DFT results

DFT (PBEsol) run on Mo2NbTaZr4N8 in #42, (001) biaxial strain, ε = +1% finished: density of states N(E) averaged over approximately E_F ± 0.4 eV = 0.345 states/eV per atom, strain-induced change in total energy = 3.958 meV per atom, avg. in-plane stress (+ = tension) = 5.964 GPa
SCAN run on Mo2Ta2Ge3Si5 in #38, lattice fixed to that of V2Mo2Ge3Si5 finished: density of states N(E) averaged over approximately E_F ± 0.4 eV = 0.259 states/eV per atom
DFT (PBEsol) run on Pt4B3 in #15, lattice fixed to that of Ni4B3 finished: density of states N(E) averaged over approximately E_F ± 0.4 eV = 0.215 states/eV per atom
DFT (PBE) run on CuBa2Tl2O6 in #139, (100) biaxial strain, ε = +1.5% (remark: doubtful) finished: density of states N(E) averaged over approximately E_F ± 0.4 eV = 0.120 states/eV per atom, avg. in-plane stress (+ = tension) = 1.830 GPa, spin polarization near the Fermi level = -8.06 %
GFN1-xTB (tight binding) run on Si3CGe2 in #8, +2% biaxial strain in (010), no Poisson relaxation finished: density of states N(E) averaged over approximately E_F ± 0.4 eV = 0.131 states/eV per atom, strain-induced change in total energy = 10.49 meV per atom, avg. in-plane stress (+ = tension) = 4.317 GPa
DFT-LDA run on MoSnZr2S8 in #10 finished: density of states N(E) averaged over approximately E_F ± 0.4 eV = 0.292 states/eV per atom
DFT-LDA run on Tl9ScLa2 in #164, lattice fixed to that of La2ScIn9 finished: density of states N(E) averaged over approximately E_F ± 0.4 eV = 0.485 states/eV per atom
DFT (PBE) run on IrCS4 in #14 finished: density of states N(E) averaged over approximately E_F ± 0.4 eV = 0.134 states/eV per atom